Calculated properties

* a-Al₂O₃ slab with 7.2 surface OH per nm², reaction tBuCOOH → O2CtBu* + H* (by O-H scission; tBuCOOH = pivalic acid), 1.11 nm² supercell, gas pressure 10 Pa: transition-state theory on rev-vdW-DF2//r²SCAN+rVV10 (remark: this method missed its lab check on sticking probabilities; includes a surface proton's move; one patch of a glass that a learned potential made; the slab has a lower form; with estimated vibrations) log10[k(250 °C)/s⁻¹] for the adsorbed precursor state reacting 9.9
* NH₂/NH-terminated amorphous Si₃N₄ (4.3 NH₂/nm², 4.3 NH/nm²), reaction Ru(tmm)(CO)3 → Ru(tmm)(CO)2* + CO (Ru(tmm)(CO)3 = tricarbonyl(trimethylenemethane)ruthenium) at a full inhibitor layer of benzoic acid (bound by PhCOOH + NH2* → C7H5O2* + NH3; 4.3 per nm²), less one molecule per cell,, 1.16 nm² supercell, gas pressure 10 Pa: transition-state theory on HSE06-D3(BJ)//r²SCAN+rVV10 (remark: not checked against measurements; a higher saddle may lie on the way; from a constrained structure, not a true saddle; its edge-sharing tetrahedra may be unusually reactive; one patch of a glass that a learned potential made; the slab has a lower form; with estimated vibrations) log10[k(250 °C)/s⁻¹] for the adsorbed precursor state reacting -18.7
* molybdenum (110) surface with an ordered (2×1) oxygen adlayer in three-fold hollows at half-monolayer coverage, reaction Hf(NMe2)4 → Hf(NMe2)3* + NMe2* (Hf(NMe2)4 = tetrakis(dimethylamido)hafnium), 1.12 nm² supercell, gas pressure 10 Pa: transition-state theory on optB88-vdW//r²SCAN+rVV10 (remark: r2SCAN+rVV10 missed its lab check on sticking probabilities; from a constrained structure, not a true saddle; the adsorbed molecule has a nearly broken bond; with estimated vibrations) log10[k(250 °C)/s⁻¹] for the adsorbed precursor state reacting -17.9
* bare tungsten(110), reaction SiMe(NMe2)3 → C7H20N3Si* + H* (by C-H scission; SiMe(NMe2)3 = tris(dimethylamino)(methyl)silane), 1.13 nm² supercell, gas pressure 10 Pa: transition-state theory on rev-vdW-DF2//r²SCAN+rVV10 (remark: this method missed its lab check on sticking probabilities; a lower path may exist; with estimated vibrations) log10[k(250 °C)/s⁻¹] for the adsorbed precursor state reacting 9.3
* a-SiO₂ slab with 4.1 surface OH per nm², reaction O-H* + MoCl5 → O-MoCl4* + HCl at a full inhibitor layer of pinacolborane (bound by HBpin + H* → BC6H12O2* + H2; 2.8 per nm²), 1.45 nm² supercell, gas pressure 10 Pa: transition-state theory on HSE06-D3(BJ)//r²SCAN+rVV10 (remark: not checked against measurements; one patch of a glass that a learned potential made; the reference layer relaxed to a lower form; the slab has a lower form; with estimated vibrations) log10[k(400 °C)/s⁻¹] for the adsorbed precursor state reacting -5.4
* hydroxylated monoclinic ZrO₂(1̄11) facet bearing 4.5 bridging OH groups per square nanometer, reaction [C4H8O]H* + HfCl4 → [C4H8O]HfCl3* + HCl at a full inhibitor layer of butanal (bound by butanal + H* → C4H9O*; 3.0 per nm²), less one molecule per cell,, 1.33 nm² supercell, gas pressure 10 Pa: transition-state theory on rev-vdW-DF2//r²SCAN+rVV10 (remark: not checked against measurements; an unconfirmed saddle; with estimated vibrations) log10[k(250 °C)/s⁻¹] for the adsorbed precursor state reacting -8.4
* bare Ru(0001), reaction [C4H7O2]* + HfCp(NMe2)3 → NMe2* + [C4H7O2]Hf(C5H5)(NMe2)2* (HfCp(NMe2)3 = (cyclopentadienyl)tris(dimethylamido)hafnium) at a full inhibitor layer of butanoic acid (bound by nPrCOOH → C4H7O2* + ½ H2; 6.3 per nm²), less one molecule per cell,, 1.57 nm² cell, gas at 10 Pa: transition-state theory on rev-vdW-DF2//r²SCAN+rVV10 (remark: not checked against measurements; a structure isn't fully relaxed; a surface atom is drawn up, over an unknown barrier; from a constrained structure, not a true saddle; its electronic state is in doubt; with estimated vibrations) log10[k(250 °C)/s⁻¹] for the adsorbed precursor state reacting -57.3
* (110)-oriented silicon terminated with one hydrogen per topmost surface atom, reaction BuSH → SBu* + H* (by S-H scission, opening one of the surface's Si-Si bonds; BuSH = butanethiol), 1.25 nm² supercell, gas pressure 10 Pa: transition-state theory on optB88-vdW//r²SCAN+rVV10 (remark: r2SCAN+rVV10 missed its lab check on sticking probabilities) log10[k(250 °C)/s⁻¹] for the adsorbed precursor state reacting -3.9
* AlN(0001), with NH2 on three in four of the top Al atoms and NH3 on the rest, reaction N-H* + Ru(dmbd)(CO)3 → N-Ru(CO)3(dmbd·H)* (Ru(dmbd)(CO)3 = tricarbonyl(2,3-dimethylbutadiene)ruthenium), 1.00 nm² cell, gas at 10 Pa: transition-state theory on HSE06-D3(BJ)//r²SCAN+rVV10 (remark: r2SCAN+rVV10 missed its lab check on sticking probabilities; the polar slab has an unscreened field; with estimated vibrations) log10[k(250 °C)/s⁻¹] for the adsorbed precursor state reacting -11.5
* a-MoO₃ with 4.1 OH/nm² (Mo native oxide model), reaction MoCl5 → MoCl4* + Cl* at a full inhibitor layer of ethanol (bound by EtOH + OH* → C2H5O* + H2O; 3.4 per nm²), less one molecule per cell,, 1.46 nm² supercell, gas pressure 10 Pa: transition-state theory on rev-vdW-DF2//r²SCAN+rVV10 (remark: not checked against measurements; from a constrained structure, not a true saddle; one patch of a glass that a learned potential made; the top may be a constrained point on the way into the layer; with estimated vibrations) log10[k(400 °C)/s⁻¹] for the adsorbed precursor state reacting 6.5
* a-HfO₂ slab with 6.7 surface OH per nm², reaction [C4H9S]* + HfI4 → I* + [C4H9S]HfI3 at a full inhibitor layer of butanethiol (bound by BuSH + OH* → C4H9S* + H2O; 3.3 per nm²), less one molecule per cell,, 1.19 nm² supercell, gas pressure 10 Pa: transition-state theory on HSE06-D3(BJ)//r²SCAN+rVV10 (remark: not checked against measurements; from a constrained structure, not a true saddle; one patch of a glass that a learned potential made; with estimated vibrations) log10[k(250 °C)/s⁻¹] for the adsorbed precursor state reacting 11.8
* clean TiN(100), reaction MoCl5 → MoCl4* + Cl* at a full inhibitor layer of butanal (bound by butanal → C4H7O* + ½ H2; 5.6 per nm²), less one molecule per cell,, 1.78 nm² supercell, gas pressure 10 Pa: transition-state theory on optB88-vdW//r²SCAN+rVV10 (remark: not checked against measurements; from a constrained structure, not a true saddle; its electronic state is in doubt; the adsorbed precursor is ionized, so this holds only at about one per cell; with estimated vibrations) log10[k(400 °C)/s⁻¹] for the adsorbed precursor state reacting 6.8
* a-Ta₂O₅ slab with 4.7 surface OH per nm², reaction O-H* + Ru(C6H6)(chd) → O-Ru(chd)(C6H6·H)* (Ru(C6H6)(chd) = (benzene)(1,3-cyclohexadiene)ruthenium), 1.27 nm² supercell, gas pressure 10 Pa: transition-state theory on HSE06-D3(BJ)//r²SCAN+rVV10 (remark: r2SCAN+rVV10 missed its lab check on sticking probabilities; a lower path may exist; one patch of a glass that a learned potential made; the slab has a lower form; with estimated vibrations) log10[k(250 °C)/s⁻¹] for the adsorbed precursor state reacting -2.4
* a-TiO₂ slab with 4.1 surface OH per nm², reaction BuSH → SBu* + H* (by S-H scission; BuSH = butanethiol), 1.46 nm² supercell, gas pressure 10 Pa: transition-state theory on HSE06-D3(BJ)//r²SCAN+rVV10 (remark: r2SCAN+rVV10 missed its lab check on sticking probabilities; one patch of a glass that a learned potential made; with estimated vibrations) log10[k(250 °C)/s⁻¹] for the adsorbed precursor state reacting 8.5